At the r²SCAN+rVV10 level, the band of the O-H stretch of OH bonded to Si (one mode per cell) at the reacting site after the step O-H* + (O)2HfCl2* → (O)3HfCl* + HCl (earlier: HfCl4 binds at O-H and loses Cl as HCl, then the grafted group loses Cl as HCl to another O-H) on amorphous SiO2 with 4.1 OH/nm² (cell area 1.5 nm²) (remark: such values missed their lab check in r2SCAN+rVV10; one small patch, and a learned potential made the glass; the product may have lower forms) shows a harmonic wavenumber of 3852 cm-1, an anharmonic wavenumber (Morse estimate) of 3668 cm-1 and a harmonic wavenumber with D in place of H of 2805 cm-1. At the r²SCAN+rVV10 level, the reaction Ga* + 3 F* + H(Me2amd)(g) → Ga vacancy + GaF2(Me2amd)(g) + HF(g) (Me2amd = N,N'-dimethylacetamidinate) at a top Ga atom (originally bonded to 5 F) on fivefold site on the (01-12) surface of GaF3 (2.01 nm² surface cell) (remark: this method missed its lab check on which materials etch) shows an overall reaction energy per atom removed of 4.02 eV. At the LAK on r²SCAN geometries level, a Ga atom (neighbours O at 1.82, 1.83 and 1.89 Å; nearest metal Ga at 2.66 Å; 4.67 Å from the defect) with the most spin in its sphere at an O vacancy holding one H (charge 0; as H on metal; the missing O was bonded to 2 Ga and 2 Zn; nearest metals Zn at 1.8 Å, Ga at 1.9 Å, Zn at 2.2 Å, Ga at 2.3 Å and Ga at 3.2 Å) in amorphous Ga-Zn oxide (Ga:Zn = 5:1) (remark: not checked against measurements; a learned potential made the glass; the isotropic part lacks core polarization; this form is never the stable one in HSE06) shows an isotropic ⁶⁹Ga hyperfine coupling of 1617 MHz, a principal ⁶⁹Ga hyperfine value (smallest in size) of 1538 MHz, a principal ⁶⁹Ga hyperfine value (middle in size) of 1543 MHz and a principal ⁶⁹Ga hyperfine value (largest in size) of 1769 MHz. At the r²SCAN + Kubo-Greenwood on PBEsol geometries level, randomly placed Ni vacancies in Ni3Si (space group Pm-3m) (5.8 per 100 lattice sites, or 8% of the Ni sites, atoms at rest, averaged over directions) (remark: not checked against measurements; the extrapolation to zero broadening is over 20% unsure; may be somewhat high, as the method gives the perfect crystal a resistivity too; the host has few or slow carriers, so it may be off severalfold) shows a residual resistivity of 184 μΩ cm and a residual resistivity per defect concentration of 32 μΩ cm per % of sites. According to r2SCAN, an O atom (bonded to 2 In, 1 Ga and 1 Zn; 3.80 Å from the defect) at an O vacancy holding one H (charge +1; as H on metal; the missing O was bonded to 2 In and 1 Ga; nearest metals Ga at 1.9 Å, In at 2.4 Å, In at 2.9 Å, Zn at 3.3 Å and Zn at 4.0 Å) in amorphous InGaZnO4 with a low mass density of 4.75 g cm⁻³ (remark: such values missed their lab check; a learned potential made the glass) has a quadrupole coupling C_Q of ¹⁷O of -2.96 MHz and a field-gradient asymmetry η of 0.87. At the ωB97M-V//ωB97X-D3(BJ) level, gaseous Ir(CO)(PH3) (name: carbonyl(phosphine)iridium) (remark: not checked against measurements; unsure, as CCSD(T) disagrees) shows an anion vertical detachment energy of 1.65 eV. At the PW6B95-D3(BJ)//ωB97X-D3(BJ) level, the gas-phase oxidative addition IrCl(CO)2 + Si2H6 → Ir(SiH3)2Cl(CO)2 (remark: the same calculation in ωB97M-V missed its lab check on transition metals' reaction enthalpies) shows a reaction enthalpy at 298 K of -152.1 kJ/mol. According to HSE06, Ti on Ga's site in beta-Ga2O3 (space group C2/m) (on the 4i site with 6 O neighbours at a mean 2.00 Å) has a distance from the Ti atom to its nearest neighbour, O (charge +1) of 1.86 Å, a displacement of the Ti atom from the lattice site (charge +1) of 0.07 Å, a distance from the Ti atom to its nearest neighbour, O (charge 0) of 1.96 Å and a displacement of the Ti atom from the lattice site (charge 0) of 0.02 Å. According to r²SCAN+rVV10, a 2-atom molybdenum nucleus on the clean α-MoO3(010) surface (minimum-energy surface-parallel geometry) has a shortest Mo-Mo distance within the cluster of 2.29 Å, a shortest distance to a surface O atom of 1.96 Å, a net Bader charge on the cluster of 2.51 e, a net Hirshfeld spin moment on the cluster of 0.0 μB and an adhesion energy against the free cluster frozen in this shape (positive if bound) of 8.21 eV. According to r²SCAN+rVV10//rev-vdW-DF2, CrB-type scandium monosilicide (space group Cmcm) (remark: not checked against measurements; counts from a magnetic state of an element, which rev-vdW-DF2 finds nonmagnetic) has a harmonic free energy of formation at 200 °C of -0.882 eV/atom, a harmonic free energy of formation at 300 °C of -0.879 eV/atom and a harmonic free energy of formation at 400 °C of -0.875 eV/atom. At the PBEsol on rescaled r²SCAN geometries level, Cl_i in rhodium aluminide (space group Pm-3m) (energetically preferred site, Cl with 2 Al and 4 Rh neighbors, referenced to Cl2 gas) (remark: not checked against measurements; the small cell strains the interstitial, raising its energy) shows a solution energy (without zero-point energy) of 6.68 eV and a solution energy (with zero-point energy from r2SCAN) of 6.74 eV. At the B2GP-PLYP-D3(BJ)//ωB97X-D3(BJ) level, the PF3⁺ + Ru(PF3)3 + 2e⁻ fragmentation channel of gas-phase Ru(PF3)4 under electron impact (remark: not checked against measurements; a ground state's spin is unsure) shows a thermochemical threshold energy at 0 K of 13.27 eV. According to r²SCAN with HSE06 band edges, Ta_Be in wurtzite beryllium oxide (space group P63mc) (remark: an unsure finite-size correction; such peaks were too low in GaN) has an emission peak if radiative (electron capture at charge +2) of 3.90 eV. According to HSE06-D3(BJ)//r²SCAN+rVV10, the reaction O-H* + HfCl4 → O-HfCl3* + HCl at a full inhibitor layer of butanethiol (bound by BuSH + OH* → C4H9S* + H2O; 3.1 per nm²), less one molecule per cell, on amorphous Ta2O5 with 4.7 OH/nm² (1.27 nm² supercell) (remark: not checked against measurements; an unconfirmed saddle; one patch of a glass that a learned potential made; the slab has a lower form) has a transition-state energy (relative to the separated reactants) of -1.18 eV, an activation barrier (from the adsorbed state) of 0.87 eV and a shift of the transition-state energy by the inhibitor (inhibited less uninhibited surface, each at its best site) of 0.38 eV. According to B3LYP-D4/C-PCM, Si-Si bond cleavage in SiH2(OH)-SiH3 (a cluster model of silicon) by HF in aqueous solution (3 added explicit waters, c(etchant) = 1 mol/L, along the associative path) (remark: this method missed its lab check) has a Gibbs energy rise at 25 °C (between the two points that set ωB97M-V's barrier) of 99.1 kJ/mol. At the ωB97X-D3(BJ) level, the gas-phase protolysis Pt(CH3)2(cod) + N2H4 → Pt(NH2NH)(CH3)(cod) + CH4 (cod: 1,5-cyclooctadiene) shows a Pt-N distance (new bond in the first product) of 1.96 Å, a Pt-N Mayer bond order (new bond in the first product) of 0.83, a Hirshfeld charge on the Pt in the first product of 0.41 e, a H-C distance (new bond in the second product) of 1.10 Å and a H-C Mayer bond order (new bond in the second product) of 1.00. At the r²SCAN with half a core hole level, the O atom (of those within 4 Å) whose 1s level changes most at an O vacancy (charge 0) in amorphous In-Ga-Zn oxide (In:Ga:Zn = 2:1:1) (remark: such values missed their lab check; a learned potential made the glass; some sites may ionize in a larger cell; some sites include a lasting rearrangement of the glass) shows a shift of the centroid of the O K-edge absorption (relative to the same atom without the defect, mean over 16 sites) of -0.11 eV, a shift of the centroid of the O K-edge absorption (relative to the same atom without the defect, lowest of 16 sites) of -0.64 eV, a shift of the centroid of the O K-edge absorption (relative to the same atom without the defect, highest of 16 sites) of 0.42 eV, a scatter (1σ) of the shift of the centroid of the O K-edge absorption (over 16 sites) of 0.26 eV, a shift of the centroid of the O K-edge absorption (relative to the same atom without the defect, mean over the 3 sites where it's bonded to 2 In and 1 Ga) of 0.19 eV and a shift of the centroid of the O K-edge absorption (relative to the same atom without the defect, mean over the 4 sites where it's bonded to 2 In and 1 Zn) of -0.19 eV. According to scalar-relativistic r²SCAN, the isolated neutral Kr–Ru diatomic system (lowest potential curve found, separated-atom asymptote set to zero) (remark: not checked against measurements; the basis may hold a barely bound electron too tightly) has an interaction energy (0.35 Å apart) of 6523.1 eV. At the r²SCAN + SOC level, Ni5Al3 (space group Cmmm) (in the setting with a < b) (remark: not checked against measurements) shows a Fermi surface area summed over both spins of 24.3 Å⁻², a mean Fermi velocity of 4.25 ×10⁵ m/s and a density of states at the Fermi level of 0.474 states/(eV atom). At the B2GP-PLYP-D3(BJ)//ωB97X-D3(BJ) level, the gas-phase dissociation GaCl2(OMe) → GaCl2 + OCH3 (remark: not checked against measurements) shows a bond dissociation energy at 0 K of 3.70 eV. At the harmonic transition-state theory on rev-vdW-DF2 level, the reaction Ti(CH3)(Cp)* → Ti(CH3)* + (Cp)* on Si-terminated C49-TiSi2(021) (axes a < c < b) (remark: this method missed its lab check on barriers; a much lower path may exist; DFT didn't follow the whole path) shows a log10 of the forward rate constant in s⁻¹ (200 °C) of -3.0, a log10 of the forward rate constant in s⁻¹ (300 °C) of -0.1, a log10 of the forward rate constant in s⁻¹ (400 °C) of 2.0 and a log10 of the backward rate constant in s⁻¹ (300 °C, per site at unit coverages) of 8.5. According to PBEsol on HSE06 geometries, B_i in m-hafnium oxide (charge +2, spin 1/2, about C1 symmetry, nucleus: B with 3 O at 1.44 to 1.48 Å and 3 Hf at 2.60 to 2.71 Å, part of the defect and with the most spin) (remark: this charge is never the stable one; the sign means little, as η is near 1) has a quadrupole coupling eQVzz/h of ¹¹B of -0.36 MHz. At the PBE0-D3(BJ)//ωB97X-D3(BJ) level, the gas-phase ion-pair formation e⁻ + ZnEt2(NH3) → ZnEt(NH3)⁺ + C2H5⁻ + e⁻ (remark: not checked against measurements) shows a thermochemical threshold energy at 0 K of 8.07 eV. At the LDA level, tetragonal (P42/nmc) ZrO2:La with La at a cation-site fraction of 6.25% and compensating V_O at an O-site fraction of 1.56% (0% biaxial strain relative to the polar phase's (001) plane, lowest-energy orientation for this phase, one Zr30La2O63 SQS cell) (remark: not checked against measurements) shows a shortest edge of the pseudocubic cell of 5.041 Å, a middle edge of the pseudocubic cell of 5.058 Å and a longest edge of the pseudocubic cell of 5.239 Å. At the RPBE on rescaled r²SCAN geometries level, O trapped at a vacancy of Sc in ScAl (space group Pm-3m) (O next to 2 Al and 3 Sc, including the vacancy's formation, O taken from H2O with release of H2, removed Sc referred to the pure element) (remark: not checked against measurements; a site further from the vacancy may bind it more) shows a solution energy (without zero-point energy) of -0.65 eV and a solution energy (with zero-point energy from r2SCAN) of -0.87 eV. According to r²SCAN ΔSCF on r²SCAN+rVV10 geometries, an N atom (in F4H2MoN; bonded to 2 H and Mo) of the adsorbed product of the step N-MoF5* + NH3 → N-MoF4(NH2)* + HF (earlier: MoF6 binds at N-H and loses F as HF) on β-Si3N4(0001) surface with 6.0 NH2 and 6.0 NH groups per nm² (0.67 nm⁻² coverage) (remark: its lab check passed, but had no case like this; the product may have lower forms) has an initial-state part of the N 1s shift (relative to the substrate's own line) of 1.22 eV. According to rev-vdW-DF2, Si(CH3)3(N(CH3)2) adsorbed on the Mo (110) facet (remark: this method missed its lab check) has an adsorption energy (negative if bound) of -1.11 eV and a formation energy (against CH4(g), NH3(g), SiH4(g) and H2(g)) of 1.10 eV. According to r²SCAN+rVV10 with HSE06 band edges, Cl_Se in 2H-molybdenum diselenide (remark: a charge may not be stable; this method missed its lab check) has a lowest stable charge of -1 e. At the BEEF-vdW on rescaled rev-vdW-DF2 geometries level, C in place of one Si atom 3.4 Å below the Si/Ti-terminated TiSi(210) surface (axes b < c < a) (remark: the same calculation in rev-vdW-DF2 missed its lab check on pure metals) shows a substitution energy (C taken from gaseous CH4 minus 2 H2, Si returned to solid Si) of 2.84 eV and a segregation energy (from the like site 5.0 Å deep, negative if this site is favored) of -0.20 eV. At the RPBE ΔSCF on r²SCAN+rVV10 geometries level, a Mg atom (in C5H5Mg; bonded to 5 C, and to 2 Ru and Al of the surface) of reacted MgCp2 (split into C5H5Mg (on Al and Ru) and C5H5 (on Ru)) on bare, unpassivated (110) RuAl (1.00 nm⁻² coverage) (remark: its lab check passed, but had no case like this; its calibration, in a metal, may not carry over; other products may be lower) shows a core-level Mg 2p3/2 binding energy (from the Fermi level, calibrated to one measured line) of 49.57 eV. According to HISS, oxygen-vacancy–sulfur complex near the interface of an amorphous HfO2 film on amorphous In3GaZn2O8 (z = 0.5 Å into amorphous In3GaZn2O8, with z = 0 at interface 1) (remark: one site in one model; a metastable level in HSE06; the glass itself may hold the carrier; the same calculation in HSE06 missed its lab check) has a transition level above valence band of amorphous In3GaZn2O8 (+2/+1) of 2.52 eV and a transition level above valence band of amorphous In3GaZn2O8 (+1/0) of 0.87 eV. According to PBEsol, randomly distributed B interstitials in titanium (space group P63/mmc) (N_defects/N_sites = 3.1/100) has a density of states at the Fermi level of 0.93 states/(eV atom).